Simulation summary

At the HSE06 hybrid DFT level, tetragonal Rb2BaTa2O7 (space group I4/mmm, No. 139) shows a calculated minimum direct band gap of 3.94 eV and a bandgap calculated with spin–orbit coupling (SOC) of 3.58 eV.